Calculated properties

PtS₆SnTi (R3, #146), sheet, thickness of 3 layers / r2SCAN+D3(BJ) / hole eff. mass (directional harmonic avg.): 4.067 m0
Th2S2SeH2 (R-3m) / r2SCAN+rVV10 (remark: doubtful) / hole eff. mass (directional harmonic avg.): 1.128 m0
Cl₆Mn₂Pb (P3̄1m, #162) / r2SCAN+rVV10 (remark: doubtful) / hole eff. mass (directional harmonic avg.): 1.593 m0
Mo₂Nb₂O₁₁ (R3̄m, #166), sheet, thickness of 2 layers / rVV10 (remark: doubtful) / hole eff. mass (directional harmonic avg.): 1.559 m0
RbSbTe₂ (R3m, #160) / TASK / hole eff. mass (directional harmonic avg.): 0.987 m0
Ac₂Br₂Si (P3̄m1, #164) / r2SCAN+D3(BJ) (remark: doubtful) / hole eff. mass (directional harmonic avg.): 0.675 m0
Bi₂MgSr₂ (Cmc2₁, #36) / r2SCAN / hole eff. mass (directional harmonic avg.): 0.216 m0 / G_VRH: 18.71 GPa / polycrystalline Young's modulus (Hill): 46.58 GPa / polycrystalline Poisson's ratio ν (Hill average): 0.245 / longitudinal sound velocity v_l (polycrystalline): 3.115 km/s / isotropic aggregate V_S: 1.811 km/s
HfMo₄O₁₆Zr (Pm, #6) / TM / hole eff. mass (directional harmonic avg.): 2.861 m0
HfZr3Mn4Rh4Ge4 (P-43m) / r2SCAN / hole eff. mass (directional harmonic avg.): 0.286 m0 / enthalpy of mixing ΔH_mix from the F4̄3m end members ZrMnRhGe and HfMnRhGe: -0.248 meV atom⁻¹
SiGe3S8 (I-42m) / r2SCAN+D3(BJ) (remark: doubtful) / hole eff. mass (directional harmonic avg.): 1.001 m0 / polycrystalline Poisson's ratio ν (Hill average): 0.252
AlCl3 (R-3), sheet, 2 layers / HSE06+D3 (remark: doubtful) / hole eff. mass (directional harmonic avg.): 1.972 m0
BaLi₂SSiTe₃ (Cm, #8) / LDA / hole eff. mass (directional harmonic avg.): 0.536 m0